{"compound": "KGeP", "space_group": "P3m1", "method": "LDA (VWN)", "hole conductivity effective mass (directional harmonic mean) [m_e]": 0.297}
{"compound": "CdBe6S7", "space_group": "R3m, #160", "method": "DFT-r2SCAN", "theoretical direct gap E_g,dir [eV]": 2.203}
{"compound": "BeCdSe2", "space_group": "P-4m2, #115", "method": "DFT-r2SCAN", "remark": "doubtful: the cell and its end members may not have kept one structure", "alloy formation enthalpy from the F-43m parent compounds BeSe and CdSe [meV atom⁻¹]": 77.51}
{"compound": "MgFeO2", "space_group": "I41/amd, #141", "method": "DFT-r2SCAN", "magnetization M [μB/atom]": 1.00}
{"compound": "YBr2Cl", "space_group": "P1", "system": "on the lattice of ScBr2Cl", "method": "r2SCAN+D3(BJ)", "theoretical energy band gap [eV]": 3.95}
{"compound": "BaAl2AgGe", "space_group": "I4mm, #107", "method": "PET-MAD-S 1.6 (machine-learned potential)", "formation enthalpy [eV/atom]": -0.43}
{"compound": "NaCaP", "space_group": "F-43m", "method": "GW (G₀W₀@PBE)", "theoretical energy band gap [eV]": 2.84}
{"compound": "RbCu4P3", "space_group": "R-3m, #166", "method": "r2SCAN+D3(BJ)-ATM", "theoretical energy band gap [eV]": 0.00}
{"compound": "VZn2Ga", "space_group": "C2/m, #12", "method": "DFT-r2SCAN", "cell volume per atom [Å3/atom]": 13.7}
{"compound": "KSnP", "space_group": "R3m, #160", "method": "DFT-PBEsol", "Debye temperature from elastic constants [K]": 246.9}
{"compound": "PdCuSc2", "space_group": "Fm-3m, #225", "method": "vdW-DF2", "remark": "without LO-TO splitting", "highest Γ-point phonon frequency [cm-1]": 210}
{"compound": "Pb2MgSn2S5", "space_group": "R-3m, #166", "method": "DFT (LDA)", "theoretical energy band gap [eV]": 0.00}